Computed values

NiPtBa4 (C2/m, No. 12) / HSE06 / ΔHf -0.34 eV/atom
Ag3LiNaKP2 (R3m, No. 160) / PBEsol / ΔHf -0.28 eV/atom
In4MnMgSe8 (R3m, No. 160) / LDA (remark: not the ground state; doubtful: it includes the strain energy of another functional's geometry) / ΔHf -0.52 eV/atom
Cu6LuO8 (Fm-3m, No. 225) / r2SCAN / ΔHf -1.23 eV/atom
InScSeTe2 (R-3m, No. 166), R-3m order with 33% unlike pairs / rev-vdW-DF2 / ΔHf -0.79 eV/atom
NbYGe (I4/mmm, No. 139) / PBEsol / ΔHf -0.68 eV/atom
Ca4SiGeO8 (Cmmm) / PBEsol / ΔHf -2.83 eV/atom
rock-salt NpN / r2SCAN (remark: doubtful) / ΔHf -1.64 eV/atom; vs experiment: formation enthalpy -305 kJ/mol (298.15 K, assessed value, from vaporisation data near 2000 K, vapour pressure measurements)
BiInCuCo3 (P3m1, No. 156) / LDA (remark: doubtful: it includes the strain energy of another functional's geometry) / ΔHf 0.35 eV/atom
NbZrHfN2 (R3m, No. 160) / PBEsol / ΔHf -1.51 eV/atom
AlLuSi2 (P-3m1, No. 164) / HSE06 / ΔHf -0.40 eV/atom
Rh3Cr2 (I4/mmm, No. 139) / TM (remark: doubtful: it includes the strain energy of another functional's geometry) / ΔHf 0.12 eV/atom
SnCuSb (F-43m, No. 216) / r²SCAN+D3(BJ) / ΔHf 0.12 eV/atom
Ti2Fe2Rh2SiAl (P-4m2) / r2SCAN / ΔHf -0.71 eV/atom
AgCo4Nb3 (P3m1, No. 156) / PBEsol / ΔHf 0.28 eV/atom
AgMo4 (I4/m, No. 87) / LDA (remark: doubtful: it includes the strain energy of another functional's geometry) / ΔHf 0.36 eV/atom